Computed values

Formula  Space group  Theory  Formation energy per atom [eV atom⁻¹]
LiCaCu2As2  P-3m1  r2SCAN  -0.7
Y4Ge2Sb  I-42d  r2SCAN  -1.1
CsGa3  I-4m2  r2SCAN  -0.2
RhTeCl  C2/m  r2SCAN+rVV10  -0.7
Li2CaIr2  I4/mmm  r2SCAN  0.1
MgGe2Sb2S2  P-3m1  r2SCAN+rVV10  -0.5
AgSrN  P4_2/mmc  PBE  -0.2
Ni2PtGa3  Cmmm  PBE  -0.5